DFT results

crystal & space group & system & method & remark & result \\
\hline
copper(I) tetracyanoborate & P-43m & Cd atom occupying a Cu lattice site, substituted fraction x = 1/4 & AM05 & - & M_tot per cell 0.999 Bohr magnetons; highest spin moment of any atom 0.040 Bohr magnetons \\
Al3P2As & P-4m2 & neutral vacant Al site (site 1 of 4), 48-atom supercell & PBEsol & doubtful & M_tot per cell 0.184 Bohr magnetons; highest spin moment of any atom 0.024 Bohr magnetons \\
Sm2MnNiO6 & P21/c & neutral Ni-on-Mn antisite, 40-atom cell & r²SCAN & - & M_tot per cell 57 Bohr magnetons; highest spin moment of any atom 4.877 Bohr magnetons \\
BaSr2CrF8 & P-1 & neutral vacant Sr site, 36-atom supercell & PBEsol+U & - & M_tot per cell 10 Bohr magnetons; highest spin moment of any atom 3.811 Bohr magnetons \\
BaAg2IrF8 & P2/m & neutral interstitial Cu atom, 36-atom supercell & HSEsol & - & M_tot per cell 2 Bohr magnetons; highest spin moment of any atom 0.582 Bohr magnetons \\
8H-carborundum & - & Pd atom occupying a Si lattice site (site 1 of 4), with 3.12% palladium & r²SCAN & doubtful: the moment doesn't fit the electron count, so bands are partly filled on this k-mesh & M_tot per cell 0.875 Bohr magnetons; highest spin moment of any atom 0.266 Bohr magnetons \\
Al7N2As5 & Cm & Si atom occupying an As lattice site (site 3 of 3), substituted fraction x = 1/10 & PBEsol & doubtful: it relaxed to a cell whose proportions differ from the given one's by over 8% & M_tot per cell 0.272 Bohr magnetons; highest spin moment of any atom 0.033 Bohr magnetons \\
K2NaMnCl6 & I4/m & Sr atom occupying a K lattice site, substituted fraction x = 1/6 & PBEsol & - & M_tot per cell 13 Bohr magnetons; highest spin moment of any atom 4.075 Bohr magnetons \\
Ca3NbN3 & Cmcm & neutral vacant Ca site (4-fold site), 28-atom supercell & PBEsol & doubtful: the moment doesn't fit the electron count, so bands are partly filled on this k-mesh & M_tot per cell 0.665 Bohr magnetons; highest spin moment of any atom 0.068 Bohr magnetons \\
AgC4NH3I & P-1 & neutral vacant I site, 60-atom supercell & PBEsol+D3(BJ) & - & M_tot per cell 0.954 Bohr magnetons; highest spin moment of any atom 0.028 Bohr magnetons \\
vacancy-ordered double perovskite cesium hexabromotellurate(IV) & - & Se atom occupying a Br lattice site, substituted fraction x = 1/24 & optPBE-vdW & - & M_tot per cell 0.999 Bohr magnetons; highest spin moment of any atom 0.444 Bohr magnetons \\
In3AlN2P2 & Amm2 & neutral P vacancy, 32-atom cell & PBEsol & doubtful: the moment doesn't fit the electron count, so bands are partly filled on this k-mesh & M_tot per cell 0.546 Bohr magnetons; highest spin moment of any atom 0.038 Bohr magnetons \\
SrLa2SnO6 & P21/c & In atom occupying a Sn lattice site, substituted fraction x = 1/4 & MS1 & - & M_tot per cell 1 Bohr magnetons; highest spin moment of any atom 0.136 Bohr magnetons \\
Ti2SnPtS8 & P3m1 & neutral Sn on the S site (site 5 of 8), 36-atom supercell & rev-vdW-DF2 & - & M_tot per cell 0.058 Bohr magnetons; highest spin moment of any atom 0.010 Bohr magnetons \\
Mg3Cd3Se4Te2 & P3m1 & Sb atom occupying a Te lattice site (next to 4 Cd), substituted fraction x = 1/8 & r²SCAN & doubtful: the moment doesn't fit the electron count, so bands are partly filled on this k-mesh & M_tot per cell 0.778 Bohr magnetons; highest spin moment of any atom 0.236 Bohr magnetons \\
post-perovskite MgGeO3 & Cmcm & Mn substituting for Mg, 1 in 6 & MGGAC & - & M_tot per cell 4.998 Bohr magnetons; highest spin moment of any atom 4.563 Bohr magnetons \\
InGaNAs & Pmc21 & Si atom occupying a N lattice site, substituted fraction x = 1/8 & r²SCAN & - & M_tot per cell 0.940 Bohr magnetons; highest spin moment of any atom 0.171 Bohr magnetons \\
α-quartz germanium(IV) oxide & - & Ni atom occupying a Ge lattice site, substituted fraction x = 1/9 & PBEsol & - & M_tot per cell 4 Bohr magnetons; highest spin moment of any atom 1.971 Bohr magnetons \\
K2MoO3S & C2/m & neutral native Mo interstitial, 28-atom supercell & r²SCAN & - & M_tot per cell 2 Bohr magnetons \\
LiCNS & Pnma & neutral vacant Li site, 32-atom supercell & mBEEF & doubtful: the moment doesn't fit the electron count, so bands are partly filled on this k-mesh & M_tot per cell 0.588 Bohr magnetons; highest spin moment of any atom 0.157 Bohr magnetons \\
MgVO3 & Cmcm & Ga atom occupying a vanadium lattice site, substituted fraction x = 1/6 & BEEF-vdW & - & M_tot per cell 4 Bohr magnetons; highest spin moment of any atom 0.916 Bohr magnetons \\
Na4RuH6 & R-3c & Ir atom occupying a Ru lattice site, substituted fraction x = 1/4 & PBEsol & doubtful & M_tot per cell 0.407 Bohr magnetons; highest spin moment of any atom 0.030 Bohr magnetons \\
CoAl2TeO8 & Cmmm & neutral Co on the Al site, 24-atom supercell & MS0 & - & M_tot per cell 2 Bohr magnetons; highest spin moment of any atom 0.575 Bohr magnetons \\
two-layer pseudowollastonite (monocalcium silicate) & - & Sb atom occupying a Ca lattice site (site 2 of 2), substituted fraction x = 1/6 & r²SCAN & - & M_tot per cell 1 Bohr magnetons; highest spin moment of any atom 0.164 Bohr magnetons \\
Ca4IrO6 & R-3c & Bi atom occupying an Ir lattice site, substituted fraction x = 1/4 & PBEsol & - & M_tot per cell 2 Bohr magnetons; highest spin moment of any atom 0.448 Bohr magnetons \\
BiAt & C2/m & Pb atom occupying a Bi lattice site (5-fold site), substituted fraction x = 1/12 & LDA & doubtful & M_tot per cell 0.497 Bohr magnetons; highest spin moment of any atom 0.094 Bohr magnetons \\
phosphorus(V) bromide & Pbcm & neutral vacant P site, 48-atom supercell & optB86b-vdW & - & M_tot per cell 1 Bohr magnetons; highest spin moment of any atom 0.207 Bohr magnetons \\
beta-tellurium(VI) oxide & - & Ge atom occupying a Te lattice site, substituted fraction x = 1/8 & vdW-DF2 & - & M_tot per cell 2 Bohr magnetons; highest spin moment of any atom 0.227 Bohr magnetons \\
Ra2YOsO6 & Fm-3m & Ba substituting for Ra, 1 in 8 & r²SCAN+D3(BJ)-ATM & not the ground state & M_tot per cell 12 Bohr magnetons; highest spin moment of any atom 1.604 Bohr magnetons \\
KNa2BiBr6 & R3 & Zn atom occupying a Na lattice site (site 2 of 2), substituted fraction x = 1/6 & N12 & doubtful: the moment doesn't fit the electron count, so bands are partly filled on this k-mesh & M_tot per cell 0.557 Bohr magnetons; highest spin moment of any atom 0.144 Bohr magnetons \\
ScBiSb2Te6 & R3m & Hf atom occupying a Bi lattice site, substituted fraction x = 1/4 & r²SCAN+rVV10 & - & M_tot per cell 0.990 Bohr magnetons; highest spin moment of any atom 0.317 Bohr magnetons \\
zinc-blende InAs & F-43m & Mn substituting for In, 25% Mn & PBEsol & - & M_tot per cell 4 Bohr magnetons; highest spin moment of any atom 3.542 Bohr magnetons \\